| formula | space group | system | method | result |
|---|---|---|---|---|
| PdSc2Zn5 | P21/m | - | r²SCAN+D3(BJ) | density of states within about 0.4 eV of the Fermi level 0.423 states/eV per atom |
| HfMoFe4 | F-43m | neutral Mo-on-Hf antisite, 24-atom cell | r²SCAN | density of states within about 0.4 eV of the Fermi level 0.730 states/eV per atom; spin polarisation near the Fermi level 25.37 %; net spin moment of the cell 39.77 μB; largest spin moment on one atom 2.642 μB |
| La3Pt4Zn4 | C2/m | neutral missing lanthanum atom (v(La)) (12-fold site), 33 atoms/cell | PBEsol | density of states within about 0.4 eV of the Fermi level 0.494 states/eV per atom |
| CaIr4Si4Zr | P4/mmm | - | r²SCAN+SOC | density of states within about 0.4 eV of the Fermi level 0.288 states/eV per atom |